{"compound": "tetragonal MnNb2Pd", "space_group": "P4/mmm, no. 123", "method": "PET-OMat-S (machine-learned potential)", "volume [Å³/atom]": 15.7}
{"compound": "monoclinic As8HgMg2Si4Zn", "space_group": "Pm, no. 6", "method": "N12", "volume [Å³/atom]": 22.8}